First-principles data

Within DFT-HSE06, trigonal ErH3 (erbium trihydride) [P-3c1] is found to have a relaxation-time-normalized electrical conductivity of the undoped crystal at room temperature of 0.049 ×10¹⁸ per Ω m s, a relaxation-time-normalized electrical conductivity of the undoped crystal at 600 K of 0.53 ×10¹⁸ per Ω m s and a relaxation-time-normalized electrical conductivity of the undoped crystal at 900 K of 1.5 ×10¹⁸ per Ω m s.
Within DFT-r2SCAN, hexagonal Cu6GeMoS8 [P63mc] is found to have an rms displacement of Cu along c at 298 K of 0.111 Å, a square root of the mean-square displacement (MSD) of Cu along an axis normal to c at 298 K of 0.115 Å, an rms displacement of Ge along c at 298 K of 0.081 Å, a square root of the mean-square displacement (MSD) of Ge along an axis normal to c at 298 K of 0.085 Å, an rms displacement of Mo along c at 298 K of 0.078 Å and a square root of the mean-square displacement (MSD) of Mo along an axis normal to c at 298 K of 0.082 Å.
Within r²SCAN+rVV10 and r²SCAN, tetragonal Ba4Hf3S10 [I4/mmm] is found to have an effective longitudinal optical phonon frequency of 34 meV.
Within r²SCAN+SOC, ZnSe [R3m] is found to have an intrinsic Seebeck coefficient along the a axis at 900 K of -720 uV/K and a S_c (undoped, 900 K) of -785 uV/K.
C15 TiCo2 [Fd-3m] was studied in DFT-r2SCAN, where its Ti-projected ⟨ω_ph⟩ equals 174 1/cm and its Co-projected ⟨ω_ph⟩ equals 214 1/cm.
La2Se3 [Pnma] was studied in r²SCAN+rVV10 (remark: without LO-TO splitting), where its highest-frequency Γ mode without LO–TO splitting equals 199 1/cm.
Within DFT-r2SCAN, tetragonal Ti4TaC5 [I4/m] is found to have a root-mean-square displacement of Ti along one axis at 0 K of 0.036 Å, a root-mean-square displacement of Ta along one axis at 0 K of 0.025 Å and a root-mean-square displacement of C along one axis at 0 K of 0.050 Å.
orthorhombic PbGaO(BO3) [Pnma] was studied in DFT-r2SCAN, where its high-frequency relative permittivity equals 4.05, its ε_0 − ε_∞ equals 8.41, its refractive index equals 2.01, its birefringence δ equals 0.120, its normal-incidence reflectivity from ε_∞ equals 0.113 and its electronic part of the polarisability (α_el) equals 10.4 Å³ per formula unit.
trigonal CaHfWO6 [P-31c] was studied in DFT-r2SCAN, where its rms displacement of Ca along c at 298 K equals 0.079 Å, its square root of the mean-square displacement (MSD) of Ca along an axis normal to c at 298 K equals 0.094 Å, its rms displacement of Hf along c at 298 K equals 0.107 Å, its square root of the mean-square displacement (MSD) of Hf along an axis normal to c at 298 K equals 0.070 Å, its rms displacement of W along c at 298 K equals 0.086 Å and its square root of the mean-square displacement (MSD) of W along an axis normal to c at 298 K equals 0.066 Å.
Electrons as charge carriers in LiNbO3-type zinc metatitanate [R3c] was studied in HSE06+SOC, where its Seebeck coefficient at 600 K and a carrier concentration of 1e+18 cm⁻³ equals -860 uV/K, its Seebeck coefficient at 600 K and a carrier concentration of 1e+19 cm⁻³ equals -662 uV/K, its Seebeck coefficient at 600 K and a carrier concentration of 1e+20 cm⁻³ equals -464 uV/K and its Seebeck coefficient at 600 K and a carrier concentration of 1e+21 cm⁻³ equals -267 uV/K.
Within DFT-r2SCAN, orthorhombic barium carbonate [Pnma] is found to have a mean Ba on-site force constant of 103 N/m, a mean C on-site force constant of 875 N/m and a mean O on-site force constant of 366 N/m.
Within r²SCAN+rVV10, hexagonal LaAuSb [P63/mmc] (remark: without LO-TO splitting) is found to have a highest-frequency Γ mode without LO–TO splitting of 138 1/cm.
Within DFT-r2SCAN, trigonal Y6MgSi2S14 [P3] (remark: signs depend on the cell's orientation) is found to have a 13 component of the linear electro-optic tensor r of -1.38 pm/V, a 33 component of the linear electro-optic tensor r of 1.38 pm/V, a 51 component of the linear electro-optic tensor r of -0.19 pm/V, a 41 component of the linear electro-optic tensor r of 0.13 pm/V, a 22 component of the linear electro-optic tensor r of 0.07 pm/V and a 11 component of the linear electro-optic tensor r of -0.01 pm/V.
Within r²SCAN+rVV10, chalcopyrite Ga2SbAs is found to have a vibrational free energy F_vib at T = 50 K of 30 meV/atom, a vibrational free energy F_vib at T = 100 K of 25 meV/atom, a vibrational free energy F_vib at T = 200 K of 5 meV/atom, a vibrational free energy F_vib at T = 298 K of -26 meV/atom, a vibrational free energy F_vib at T = 600 K of -165 meV/atom and a vibrational free energy F_vib at T = 1000 K of -408 meV/atom.
Within r²SCAN+rVV10, Ca(N3)2·2H2O [P21/c] is found to have a root-mean-square displacement of nitrogen atoms along a at 298 K of 0.111 Å, a √⟨u_b²⟩ of N at 298 K of 0.124 Å, an rms displacement of N along c at 298 K of 0.141 Å, a root-mean-square displacement of hydrogen atoms along a at 298 K of 0.160 Å, a √⟨u_b²⟩ of H at 298 K of 0.169 Å and an rms displacement of H along c at 298 K of 0.164 Å.
Within r²SCAN+U, monoclinic MnGa2MoO6 [C2/c] is found to have a root-mean-square displacement of Mn along one axis at 298 K of 0.082 Å, a root-mean-square displacement of Ga along one axis at 298 K of 0.068 Å, a root-mean-square displacement of Mo along one axis at 298 K of 0.061 Å and a root-mean-square displacement of O along one axis at 298 K of 0.081 Å.
Within DFT-r2SCAN, La3Zn3SbSi2O14 [P321] (remark: has imaginary modes; without LO-TO splitting) is found to have a highest-frequency Γ mode without LO–TO splitting of 938 1/cm.
P-type transport in orthorhombic Sn(PO4)F [Pnma] was studied in HSE06+SOC, where its Seebeck coefficient at 600 K and a carrier concentration of 1e+18 cm⁻³ equals 798 uV/K, its Seebeck coefficient at 600 K and a carrier concentration of 1e+19 cm⁻³ equals 600 uV/K, its Seebeck coefficient at 600 K and a carrier concentration of 1e+20 cm⁻³ equals 401 uV/K and its Seebeck coefficient at 600 K and a carrier concentration of 1e+21 cm⁻³ equals 199 uV/K.
Within r²SCAN+U and HSE06, monoclinic MgMn2Si4O12 [C2] is found to have an elastic stiffness constant C46 of -11.0 GPa.
Within DFT-r2SCAN, CdAl4P4Se [R3m] is found to have an effective longitudinal optical phonon frequency of 45 meV.
Within DFT-r2SCAN, the Bi 4f level in monoclinic SrBiO3 [P21/c] (reference: bismuth, in space group 166) is found to have a binding energy with respect to the top of the valence band of 157.30 eV, a XPS chemical shift of 0.30 eV, an initial-state BE shift of -0.57 eV and a relaxation contribution to the binding energy shift of 0.88 eV.
Within DFT-r2SCAN, tetragonal Cr3SnN [P-4m2] is found to have a coefficient of thermal expansion (CTE) in the a direction at room temperature of 9.5 ppm/°C, a thermal expansion coefficient along the b axis at room temperature of 9.5 ppm/°C and a linear thermal expansion coefficient along the c axis at room temperature of 14.8 ppm/°C.
Sr3Al3N5 [P-1] (at 600 K) was studied in DFT-r2SCAN, where its lattice thermal conductivity along the a axis equals 2.9 W/(m K), its lattice thermal conductivity along [010] equals 2.8 W/(m K) and its lattice thermal conductivity along the c axis equals 3.2 W/(m K).
Holes in CaYCuSe3 [Cmcm] was studied in r²SCAN+SOC, where its maximum S²σ/τ at room temperature for abs(S) ≥ 100 μV/K equals 6.4 ×10¹⁰ W/(m K² s).